Calculated properties

Task: estimate the HSE06 result for an iron interstitial defect in monoclinic hafnium dioxide (charge -1, spin 1/2, about C1 symmetry, nucleus: O with 4 Hf at 2.18 to 2.26 Å and 1 Fe at 2.20 Å, 2.2 Å from the atom with the most spin).
Answer: net p spin on the atom (in its PAW sphere) 0.024 electrons

Task: estimate the HSE06 result for a chromium atom occupying a silicon lattice site in low quartz (silicon dioxide) (charge -2, spin 2, about C2 symmetry, nucleus: O with 1 Si at 1.56 Å and 1 Cr at 1.98 Å, 1.98 Å from the atom with the most spin, mean of 2 alike).
Answer: net p spin on the atom (in its PAW sphere) 0.017 electrons